r2SCAN run on ScGeBiTe4, substitutional Br impurity at the Te site (Br_Te) (next to 3 Bi) in a sheet, 1 of 16 replaced finished: lattice constant a = 4.253 Å, height between the outermost atoms = 11.04 Å, mean distance from the doped site to its 3 nearest neighbours = 3.181 Å, change in area per atom = -0.743 %
HSE06 run on Cs6Na3Ir3OCl17 (P1) finished: lattice constant a = 9.689 Å, lattice constant b = 9.903 Å, lattice constant c = 10.13 Å
r2SCAN run on ZrSi2 (C2/c) finished: lattice constant a = 3.688 Å, lattice constant b = 14.88 Å, lattice constant c = 3.664 Å
r2SCAN run on ordered Cd0.5Zn0.5S0.75Te0.25 (R3m, no. 160), substitutional Cl impurity at the Te site (Cl_Te), 1 of 4 replaced finished: lattice constant a = 3.956 Å, lattice constant c = 41.85 Å, mean distance from the doped site to its 4 nearest neighbours = 2.842 Å, change in volume per atom = -3.489 %